Simulation summary

According to LAK on r²SCAN geometries, an O atom (bonded to 1 In, 2 Ga and 1 Zn; 3.54 Å from the defect) at interstitial H (charge -1; as H on metal; nearest metals Ga at 1.6 Å, In at 2.7 Å, Ga at 2.7 Å, Ga at 2.9 Å and Zn at 2.9 Å) in amorphous InGaZnO4 of low density (5.24 g/cm³) (remark: such values missed their lab check; a learned potential made the glass; usually not the lowest form at this charge) has a ¹⁷O C_Q of -2.54 MHz.